DFT results

Formula	Space group	System	Functional	Result
Bi24V2O41	P222	Pb on Bi's site	r2SCAN, against HSE06's band edges	donor ionization energy 1.75 eV; deepest defect level measured from the nearest band edge 1.05 eV; acceptor transition level relative to the valence band maximum 1.05 eV; classical energy barrier to non-radiative capture at the defect 0.30 eV; acceptor-related photoluminescence band maximum ħω_max 1.07 eV
AlFeMn	Pnma	-	r²SCAN	average vacancy-set energy 2.03 eV
Sr2CaWO6	Pmmn	-	r²SCAN	magnetization M 0.00 μB/atom
AlCu₃Se₄	I-42m	neutral Cu vacancy	r²SCAN	change in net magnetic moment per vacancy 0.00 Bohr magnetons
Ni₅GeSi(102) surface	P4/mmm	spin polarization neglected	r²SCAN	surface energy 2.01 J m-2
Fe7Al(PO4)8	P1	-	r2SCAN+U	E_form -2.26 eV per atom
Al₂Cu₄Ce	I4/mmm	-	r²SCAN	modulus of rigidity 54 GPa; Young's modulus (Y) 139 GPa
GaCa₂PN₄	Pmn2₁	-	r²SCAN	shallow-donor binding energy in the hydrogenic effective-mass approximation 45.1 meV; effective donor Bohr radius aD 13.8 Å; static dielectric constant for point-charge screening 11.5
Re₄Hf₉O₃	P6₃/mmc	-	r2SCAN+rVV10	volume 16.2 Å³/atom
Cu2HgSiTe2S2	C2	-	the study of doping limits (r2SCAN, against HSE06's band edges)	n-type Fermi-level limit below EC 0.65 eV; lowest Fermi level attainable by p-type doping, referenced to the VBM -0.27 eV
BaGdCuSe3	Cmcm	-	r2SCAN+rVV10	magnetization M 0.00 μB/atom
BeGeN2	I-42d	-	r²SCAN	volumetric mass density 4.95 g/cc; formation energy ΔEcp relative to the most competing phases -158 meV per atom; cohesive energy Ec 5.07 eV per atom
BeMg₁₅Te₈S₈	C2	-	HSEsol	calculated energy gap 3.34 eV
InPd₂Ce	P6₃/mmc	-	r²SCAN	modulus of rigidity 31 GPa; Young's modulus (Y) 84 GPa
Co₈LaSi₅	I4/mcm	-	r²SCAN	rms electron velocity at the Fermi level 2.58 10⁵ m/s; plasma energy along the a direction 2.28 eV; b-axis plasma energy ħω_p 2.28 eV; ωp (E ∥ c) 1.90 eV
TbSnGe	Cmcm	(021) surface	r²SCAN	surface energy 0.93 J m-2